With PBE0@PBE, we obtain for a 2D slab of ordered In0.375Ga0.625Se in No. 8 (2 layers) a computed electronic band gap of 2.54 eV.